DFT results

Y3S4 (Cmmm)
functional: DFT (r2SCAN)
energy of formation: -2.38 eV per atom

intermetallic BaPb (#63)
functional: DFT (r2SCAN)
energy of formation: -0.79 eV per atom
experiment: formation enthalpy = -150 kJ/mol

zirconium niobium carbide (Zr4NbC5) (#139)
functional: DFT (r2SCAN)
energy of formation: -0.93 eV per atom

cadmium zinc selenide (Cd3ZnSe4) (#215)
functional: HSEsol
energy of formation: -0.75 eV per atom

V4O7 (tetravanadium heptoxide) (#2)
functional: r2SCANh
energy of formation: -2.78 eV per atom
experiment: formation enthalpy = -635 kcal/mol (298 K)

stannite CuZn2InS4 (I-42m)
functional: DFT (r2SCAN)
energy of formation: -0.81 eV per atom

intermetallic SrMg3Ga2 (#191)
functional: vdW-DF-cx
energy of formation: -0.23 eV per atom

palladium tin selenide (PdSnSe2) (#74)
functional: r2SCAN+rVV10
energy of formation: -0.35 eV per atom

yttrium hafnium oxide (Y2HfO5) (#63)
functional: DFT (r2SCAN)
energy of formation: -3.82 eV per atom

AgGeInSe4 (#82)
functional: HSE06+D3
energy of formation: -0.43 eV per atom

ZnAl4 (R-3m)
functional: DFT (r2SCAN)
energy of formation: 0.02 eV per atom

LiSc2Mg8 (C2/m)
functional: DFT (r2SCAN)
energy of formation: -0.01 eV per atom

calcium copper oxide (Ca5CuO6) (#12)
functional: r2SCAN+U
energy of formation: -2.81 eV per atom

intermetallic Zr2CoCuSn2 (#122)
functional: DFT (r2SCAN)
energy of formation: -0.53 eV per atom

barium nickel ruthenium oxide (Ba2NiRuO6) (#225)
functional: DFT (r2SCAN)
energy of formation: -1.99 eV per atom

yttrium osmium oxide (Y5Os2O12) (#12)
functional: DFT (r2SCAN)
energy of formation: -2.98 eV per atom